First-principles data

Q: What does r2SCAN meta-GGA give for a Pb_Mg center in rocksalt magnesium monoxide (charge 0) (remark: such values missed their lab check, which had only other elements; the frozen core may make Mg's shifts 10 to 20% too large)?
A: The Mg 2p binding-energy shift from the defect-free crystal in the initial-state approximation (average of 9 atoms 3.0 Å from the defect center) is 0.17 eV and the Mg 2p binding-energy shift from the defect-free crystal in the initial-state approximation (average of 6 atoms 4.3 Å from the defect center) is -0.29 eV.